Computed values

β-Si3N4, interstitial hydrogen next to a germanium-on-silicon substitution, charge +1, C1 symmetry, local vibrational mode: the 4th highest of 4, mostly of atoms other than the defect's H, in a phonon gap by r²SCAN (remark: its lab check passed, but had no case like this) => isotope shift of the harmonic wavenumber (D in place of the defect's H) -14.4 cm-1, harmonic H/D wavenumber ratio (D in place of the defect's H) 1.019, isotope shift of the harmonic wavenumber (¹⁵N in place of ¹⁴N at an N 1.07 Å from the defect's H) -17.5 cm-1
shorted capacitor of polar (Pca21) Hf0.5Zr0.5O2 (001) on W(110) and under Mo(110), 8 cation planes thick, ordered alloy, bcc W and bcc Mo strained to fit the film, abrupt single-domain model, polarization counted from cubic fluorite, polarized away from the top interface, at the interface that the polarization points toward by r2SCAN+rVV10 (remark: not checked against measurements) => areal density of contacts from the film's O to the electrode's W 8.8 per nm², shortest length of contacts from the film's O to the electrode's W 2.03 Å, mean length of contacts from the film's O to the electrode's W 2.09 Å, areal density of contacts from the film's Zr to the electrode's W 15.1 per nm², shortest length of contacts from the film's Zr to the electrode's W 2.82 Å, mean length of contacts from the film's Zr to the electrode's W 3.26 Å
RhSi (Pnma), (010) surface, axes: 5.6 × 3.1 × 6.4 Å by r2SCAN+rVV10//rev-vdW-DF2 (remark: not checked against measurements) => surface energy 2.19 J/m2
clean Pt(111), reaction SiMe3* → SiMe2* + Me* (further dissociation; following SiMe3(NMe2) → SiMe3* + NMe2*; the grafted Si is bonded to one Pt of the surface), 1.07 nm² surface cell by rev-vdW-DF2//r2SCAN+rVV10 (remark: not checked against measurements; its electronic state is in doubt) => activation barrier (from the start of the path) 0.57 eV, reverse barrier 0.32 eV
orthorhombic (Pca2_1) Hf0.5Zr0.5O2(111) ferroelectric capacitor with Ti(0001) electrodes at zero bias, 6 cation layers, ordered alloy, hcp Ti strained to match the film, abrupt interfaces, single domain, polarization referenced to cubic fluorite by LDA on r2SCAN+rVV10 geometries (remark: the same calculation in r2SCAN+rVV10 missed its lab check; the electrode is strained by up to 7.9%; an electrode reconstructed; includes any change in the interface's bonding) => change in the electron barrier on polarization switching (pointing away from the electrode minus toward it) -0.10 eV
diamond cubic Si, zinc at a substitutional site next to indium at a substitutional site, charge -1, atom: In with 3 Si at 2.52 Å and 1 Zn at 2.85 Å, part of the defect by PBEsol ΔSCF on r2SCAN geometries (remark: such values missed their lab check, which had only other elements; one k-point can split like atoms by about 0.3 eV; less sure, as charge may have moved towards the hole) => core-level In 3d binding-energy shift (relative to In on Si's site at charge -1) 0.56 eV
hydroxylated α-Al2O3(0001) (15.3 bridging OH/nm²), band of the bend of OH bonded to two Al (the highest in wavenumber of 3 such; one mode per cell) at the reacting site after the step O-H* + SiMe3(NMe2) → O-SiMe3* + HNMe2, cell area 1.4 nm² by PBEsol (remark: not checked against measurements; the product may have lower forms; rough, from few k-points) => infrared intensity (per cell, summed over both in-plane directions) 440 km/mol
the gas-phase dissociation SbClBr2 → SbClBr + Br by ωB97M-V//ωB97X-D3(BJ) (remark: not checked against measurements) => bond dissociation energy at 0 K 2.66 eV
clean InP(110), reaction AsH2C(CH3)3(g) → AsHC(CH3)3* + H* (dissociative adsorption; AsHC(CH3)3 goes to the In atom and H to the P atom) at two top atoms that surface each other across a trough (bare In and bare P), 1.47 nm² cell by rev-vdW-DF2//r2SCAN+rVV10 (remark: not checked against measurements) => adsorption energy before reaction (negative if bound) -0.87 eV, reaction energy (from the separated reactants to the product) -0.75 eV
H interstitial in 5:1:3 (In:Ga:Zn) amorphous In-Ga-Zn oxide, site-averaged, EF at the CBM, relative to ½H2 by HSE06 (relaxed in HSE06) (remark: a learned potential made the glass; not checked against measurements; some of its traps are shallow in r2SCAN, and may ionise in a larger cell) => formation energy (charge -1) 0.81 eV
amorphous InGaZnO4 with 6.9 OH per nm², Ta atom (in Cl4Ta; bonded to 4 Cl, and to 2 O of the surface) of reacted TaCl5 (split into Cl4Ta (on In and O) and Cl (on Ga)), coverage 0.86 per nm² by r2SCAN ΔSCF on r2SCAN+rVV10 geometries (remark: its lab check passed, but had no case like this; one small patch, and a learned potential made the glass; the surface is metastable, as it has a lower form; its calibration, in a metal, may not carry over; other products may be lower; less sure for a transition metal in a compound) => core-level Ta 4f7/2 binding energy (from the vacuum level of the adsorbate-free surface, calibrated to one measured line) 31.34 eV
WSi2 (I4/mmm, No. 139), vacancy-mediated cobalt diffusion, occupying the Si lattice site, associated with a missing Si atom by optB86b-vdW on r2SCAN geometries (remark: the same calculation in r2SCAN missed its lab check; may not be converged with the cell's size; the lone guest isn't fully relaxed) => activation energy of diffusion at a fixed vacancy concentration 0.38 eV